First-principles data

At the DFT (PBEsol) level, NaSr2O6At (space group Fm-3m) shows a crystallographic density Dx of 5.897 g/cc, a mean NN distance of 2.182 angstrom, a lattice parameter a of 8.281 angstrom and an average bond length from Sr to its 12 closest atoms of 2.930 angstrom.